Computed values

When a 2D slab of InGaS$_2$ is calculated with optB86b-vdW, the electron affinity is 4.62 eV.
When a 2D slab of Bi$_2$Te$_2$Se in No. 166 (thickness of 2 layers) is calculated with LDA, the electron affinity is 4.88 eV.
When Cd$_3$Zn$_2$Se$_4$Te(010) in No. 8 (d$_{slab}$ = 4.3 Å) is calculated with PBE, the electron affinity is 3.66 eV.
We ran HSE06@PBE on cubic strontium fluoride(110) (d$_{slab}$ = 4.1 Å) and found that its electron affinity is 1.02 eV.
When the (0001) surface of low quartz (silica) (d$_{slab}$ = 9.2 Å) is calculated with HSE06, the electron affinity is 4.39 eV. Experimentally, SiO2 (phase not stated) has an electron affinity of 0.9 eV.
When a 2D slab of tungsten disulfide (at an in-plane biaxial strain of -2%) is calculated with PBE, the electron affinity is 3.72 eV.
When a sheet of Hf2SnS3Se3 is calculated with SCAN, the electron affinity is 5.49 eV.
When a film, in (110) orientation, of cesium chloride (roughly 8 Å in thickness, outermost Cs sites occupied by Rb) is calculated with LDA, the electron affinity is 1.68 eV.
When a 2D slab of PbSnO$_2$ in No. 99 (1L nanosheet) is calculated with LDA (remark: doubtful), the electron affinity is 3.36 eV.
When the (010) surface of M'-YTaO4 in P2/c (5.5 Å film) is calculated with HSE06@PBE, the electron affinity is 2.25 eV.
When A-type yttrium oxide(0001) in No. 164 (d$_{slab}$ = 5.8 Å) is calculated with r2SCAN, the electron affinity is 2.11 eV. Experiment gives Y2O3 (Ia-3) an electron affinity of 1.84 eV.
When rock-salt gallium nitride(001) (d$_{slab}$ = 10.7 Å) is calculated with r²SCAN+D3(BJ), the electron affinity is 4.74 eV. When GaN (P63mc) is measured, the electron affinity is 4.1 eV (n-type).
We ran HSE06@PBE on a 2D slab of Cd$_2$ZnCl$_6$ in No. 12 (1L nanosheet) and found that its electron affinity is 3.50 eV.
When Sc$_3$AlN$_4$(11$\bar{2}$0) in No. 166 (d$_{slab}$ = 7.8 Å) is calculated with PBE, the electron affinity is 3.10 eV.
When a 2D slab of Pt$_4$SeS$_3$Te$_4$ is calculated with r2SCAN (remark: doubtful), the electron affinity is 5.27 eV.
We ran PBEsol on rock-salt magnesium selenide(001) (d$_{slab}$ = 5.4 Å) and found that its electron affinity is 3.19 eV.
We ran rev-vdW-DF2 on a 2D slab of Cu$_2$WS$_2$Se$_2$ in No. 42 (1L nanosheet) (remark: doubtful) and found that its electron affinity is 4.22 eV.
When a 2D slab of CdPb$_3$O$_4$ in No. 99 (thickness of 2 layers) is calculated with PBE+D3(BJ) (remark: doubtful), the electron affinity is 2.65 eV.
When 2H-silicon carbide(10$\bar{1}$0) (5.4 Å film with H-terminated surfaces) is calculated with HSE06@PBE, the electron affinity is 1.20 eV.
We ran PBE+D3 on a 2D slab of antimony tribromide in No. 12 (thickness of 2 layers) and found that its electron affinity is 4.23 eV.
When the (100) surface of GaAlAs2 in C2 (14.2 Å film) is calculated with LDA, the electron affinity is 4.30 eV.
When a 2D slab of WMoS$_3$Se in No. 8 (thickness of 2 layers) is calculated with PBE+D3(BJ) (remark: doubtful), the electron affinity is 4.55 eV.
We ran rSCAN on a 2D slab of SnGeSe$_2$ in No. 26 (thickness of 3 layers) (remark: doubtful) and found that its electron affinity is 4.44 eV.
When hexagonal indium nitride(10$\bar{1}$0) (d$_{slab}$ = 9.2 Å) is calculated with PBE, the electron affinity is 4.75 eV. Experimentally, InN (P63mc) has an electron affinity of 5.7 eV.
We ran HSE06@PBE on CsRbO$_2$(100) in No. 44 (d$_{slab}$ = 10.5 Å) and found that its electron affinity is 0.91 eV.
When hafnium titanate(010) in No. 18 (d$_{slab}$ = 5.1 Å) is calculated with PBE, the electron affinity is 3.72 eV.
When Mg$_3$Zn$_2$O$_5$(110) in No. 139 (d$_{slab}$ = 4.2 Å) is calculated with PBEsol, the electron affinity is 3.06 eV.
We ran PBE on ZnSiBi$_2$(11$\bar{2}$0) in No. 160 (d$_{slab}$ = 4.5 Å) and found that its electron affinity is 4.14 eV.
When Mg$_2$SnSiN$_4$(100) in No. 82 (d$_{slab}$ = 9.5 Å) is calculated with WC, the electron affinity is 5.13 eV.
We ran PBE+D3(BJ) on a sheet of HfSSe in P3m1 (4 layers) (remark: doubtful) and found that its electron affinity is 5.08 eV.
When a sheet of Sb2SeTe2 in R-3m (3 layers) is calculated with PBE+D4 (remark: doubtful), the electron affinity is 3.42 eV.
We ran PBE on the (001) surface of ZrS2 in P21/c (6.2 Å film) and found that its electron affinity is 5.12 eV.